Simulation summary

Fe6Co (space group I4/mmm) / PBEsol+SOC / magnetization M 2.22 μB per atom
Sc12ZnIn3 (space group No. 123) / r2SCAN+rVV10 / density of states N(E) averaged over approximately EF ± 0.4 eV 1.369 states/eV per atom
In2GaAlN4 (space group No. 111), v_{Ga}^{×} center, 32-atom cell, chemical potentials of the pure elements / DFT-LDA (remark: doubtful: it includes the strain energy of another functional's geometry) / energy of formation 7.75 eV
CaAuIn (space group No. 62), Pb_{In} center, x_Pb = 25% / r2SCAN meta-GGA / density of states N(E) averaged over approximately EF ± 0.4 eV 0.432 states/eV per atom
SrRuP (space group P4/nmm), neutral Sr vacancy, 24-atom cell, from the pure elements / optB88-vdW / energy of formation 2.37 eV
BaHf4S8 (space group No. 166), v_{S}^{×} center (site 1 of 2), 26-atom cell, chemical potentials of the pure elements / MS-PBEl (remark: doubtful: it includes the strain energy of another functional's geometry) / energy of formation 4.15 eV
Mg7Au (space group No. 225), Pb_{Mg} center (next to 12 Mg), 1/56 substitution / DFT-LDA (remark: doubtful) / density of states N(E) averaged over approximately EF ± 0.4 eV 0.469 states/eV per atom
Pb4Sn4S2TeSe5 (space group No. 6) / r2SCAN meta-GGA (remark: doubtful: the gap is so narrow that the bands may be inverted) / hole conductivity effective mass (directional harmonic mean) 0.131 m₀